compound, space group, functional, result, experiment
C4CdCu2N4, C2/m, DFT-r2SCAN, crystal density 3.09 g/cm³; E_compound − E_competing phases 315 meV per atom; atomization energy per atom 5.01 eV atom⁻¹, -
MnO, Iba2, r²SCAN+U, crystal density 4.24 g/cm³; E_compound − E_competing phases 60 meV per atom, "MnO (Fm-3m): density 5.39 g/cm³ (single crystal, 298 K)"
AlO4Ta, F-43m, DFT-r2SCAN, crystal density 3.19 g/cm³; E_compound − E_competing phases 136 meV per atom; atomization energy per atom 6.89 eV atom⁻¹, "AlO4Ta (alumotantite, Pbcn): density 7.47 g/cm³"
CaAlNb2O6, Imm2, DFT-r2SCAN, crystal density 5.05 g/cm³; E_compound − E_competing phases 93 meV per atom; atomization energy per atom 6.53 eV atom⁻¹, -
double perovskite Cl6Cs2NaY, -, r²SCAN+rVV10, crystal density 3.25 g/cm³; E_compound − E_competing phases -30 meV per atom; atomization energy per atom 4.03 eV atom⁻¹, -
W2IrB7, P-6m2, DFT-r2SCAN, crystal density 11.57 g/cm³; E_compound − E_competing phases 36 meV per atom; atomization energy per atom 6.91 eV atom⁻¹; density of states at the Fermi energy 0.20 per eV per atom, -
BrNTh, P4/nmm, r²SCAN+rVV10, crystal density 8.52 g/cm³; E_compound − E_competing phases -339 meV per atom; atomization energy per atom 6.48 eV atom⁻¹, -
BaCoLaNiO6, R-3, r²SCAN+U, crystal density 6.69 g/cm³; E_compound − E_competing phases 50 meV per atom, -
Cs2CuO2, Immm, DFT-r2SCAN, crystal density 6.07 g/cm³; atomization energy per atom 3.14 eV atom⁻¹, -
Rb2HgBr4, P21, r²SCAN+rVV10, crystal density 4.47 g/cm³; E_compound − E_competing phases 15 meV per atom; atomization energy per atom 2.57 eV atom⁻¹, -
GeLiNi, Pnma, DFT-r2SCAN, crystal density 5.44 g/cm³; atomization energy per atom 3.74 eV atom⁻¹; density of states at the Fermi energy 0.32 per eV per atom, -
C5H10PN, P1, r²SCAN+D4, crystal density 1.14 g/cm³; E_compound − E_competing phases 177 meV per atom, -
F4Ge3O4, P2_1/c, r²SCAN+rVV10, crystal density 5.31 g/cm³; E_compound − E_competing phases 10 meV per atom; atomization energy per atom 4.67 eV atom⁻¹, -
Zr6N7, R3, DFT-r2SCAN, crystal density 6.94 g/cm³; E_compound − E_competing phases 230 meV per atom; atomization energy per atom 6.85 eV atom⁻¹; density of states at the Fermi energy 0.44 per eV per atom, -
CuMgMn3O12Ti3, P1, DFT-r2SCAN, crystal density 4.74 g/cm³; E_compound − E_competing phases 54 meV per atom; atomization energy per atom 5.75 eV atom⁻¹, -
MnO(SO4), C2/c, DFT-PBE, crystal density 3.44 g/cm³; E_compound − E_competing phases -12 meV per atom; atomization energy per atom 4.55 eV atom⁻¹, -
N2Nd4Se3, C2/c, DFT-r2SCAN, crystal density 6.43 g/cm³; E_compound − E_competing phases -28 meV per atom, -
O3-type CrNaS2, -, r²SCAN+rVV10, crystal density 3.28 g/cm³; atomization energy per atom 4.04 eV atom⁻¹, "density 3.3 g/cm³ (caswellsilverite, calculated from cell, X-ray)"
AuMnSe4, P2/m, DFT-r2SCAN, crystal density 6.76 g/cm³; E_compound − E_competing phases 31 meV per atom; atomization energy per atom 3.14 eV atom⁻¹; density of states at the Fermi energy 0.23 per eV per atom, -
Si3B18As8Se, P321, r²SCAN+rVV10, crystal density 3.82 g/cm³; E_compound − E_competing phases 67 meV per atom; atomization energy per atom 5.30 eV atom⁻¹, -
perovskite-type NbO3Rb, Amm2, r²SCAN+rVV10, crystal density 5.55 g/cm³; atomization energy per atom 5.99 eV atom⁻¹, -
Cs4Pb4Sn5, Cm, DFT-PBE, crystal density 5.20 g/cm³; E_compound − E_competing phases 14 meV per atom; atomization energy per atom 2.57 eV atom⁻¹, -
BaPb2(CO3)2F2, R-3m, r²SCAN+rVV10, crystal density 6.65 g/cm³; E_compound − E_competing phases -28 meV per atom; atomization energy per atom 5.47 eV atom⁻¹, -
LaTcAsO, P4/nmm, DFT-r2SCAN, crystal density 7.36 g/cm³; E_compound − E_competing phases -52 meV per atom; atomization energy per atom 5.95 eV atom⁻¹; density of states at the Fermi energy 0.29 per eV per atom, -
SmZn5, P6/mmm, DFT-PBE, crystal density 7.54 g/cm³; E_compound − E_competing phases 2 meV per atom; density of states at the Fermi energy 0.36 per eV per atom, -
La2NiSn4, Amm2, DFT-r2SCAN, crystal density 7.30 g/cm³; E_compound − E_competing phases -2 meV per atom; atomization energy per atom 4.37 eV atom⁻¹; density of states at the Fermi energy 0.43 per eV per atom, -
hexagonal BaSe3Zr, -, DFT-r2SCAN, crystal density 5.33 g/cm³; atomization energy per atom 4.94 eV atom⁻¹; density of states at the Fermi energy 0.03 per eV per atom, -
AsEuO4, I4_1/amd, DFT-PBE, crystal density 5.62 g/cm³; E_compound − E_competing phases -161 meV per atom; atomization energy per atom 4.96 eV atom⁻¹; density of states at the Fermi energy 1.54 per eV per atom, -
HfSiTi, I4/mmm, DFT-PBE, crystal density 8.17 g/cm³; atomization energy per atom 6.14 eV atom⁻¹; density of states at the Fermi energy 0.92 per eV per atom, -
cubic perovskite F3KMg, -, DFT-r2SCAN, crystal density 3.17 g/cm³; E_compound − E_competing phases -24 meV per atom; atomization energy per atom 4.62 eV atom⁻¹, "density 3.188 g/cm³ (cubic perovskite, 293 K, X-ray density)"
AuCaGeLi, F-43m, DFT-r2SCAN, crystal density 7.09 g/cm³; E_compound − E_competing phases 113 meV per atom; atomization energy per atom 3.29 eV atom⁻¹; density of states at the Fermi energy 0.038 per eV per atom, -
Cs4GeO4, P-421c, DFT-r2SCAN, crystal density 4.84 g/cm³; atomization energy per atom 3.69 eV atom⁻¹, -